DFT results

We ran WC on TlNaCu2Se2 (P-3m1) (remark: doubtful: it includes the strain energy of another functional's geometry) and found that its heat of formation is -0.37 eV per atom.